Crystal & Symmetry & System & Functional & Volume per atom [Å³ per atom] \\
\hline
cubic silver thallium vanadium fluoride AgTlVF6 & F-43m & - & GGA-PBEsol & 16.9 \\
Ba4AlInSn2As2 & Pm & - & GGA-PBEsol & 35.3 \\
La4PtO8 & Cmmm & at 3 GPa & GGA-PBEsol & 13.8 \\
orthorhombic intermetallic Ta3Ti2W3 & Immm & +0.8% [001] uniaxial strain & HISS & 16.8 \\